First-principles data

We ran RPBE-D3(0) on r2SCAN+rVV10 geometries on one F atom on free-standing graphene with a four-atom hole (one C and its three neighbours) whose 6 rim atoms each carry one H (remark: r2SCAN+rVV10 missed the one such barrier measured; partly strain, at r2SCAN+rVV10's lattice constant) and found that its energy of the penetration transition state with respect to the isolated atom is -2.26 eV, its energy of the penetration transition state referenced to ½ F₂ is -1.29 eV and its transition-state energy for passing through, relative to an adatom on the pristine sheet is -0.73 eV.